Q: What does GGA-PBEsol give for wurtzite InN?
A: The formation energy from the elements is -0.04 eV per atom.
As measured, it has a formation enthalpy of -4.8 kcal/mol (298 K).